First-principles data

Crystal; Symmetry; System; Functional; Lowest zone-centre optic mode frequency (negative when imaginary) [1/cm]
Ru3Nb; P6_3/mmc; using the VRu3 cell parameters; DFT-PBEsol; 75.97
W2Zr2C3; Imm2; -; PET-OMat-S (machine-learned potential); 110.7